DFT results

TASK predicts that an O vacancy with added 2 H near the interface of orthorhombic Hf0.5Zr0.5O2(100) on amorphous SiO2 (0.3 Å into the orthorhombic Hf0.5Zr0.5O2 from interface 1) (remark: one site in one model; a metastable level in HSE06; the passivant doesn't stay bonded at the defect; its depth differs with its charge; the same calculation in HSE06 missed its lab check) has an E(+3/+2) − E_v, orthorhombic Hf0.5Zr0.5O2 of 0.28 eV.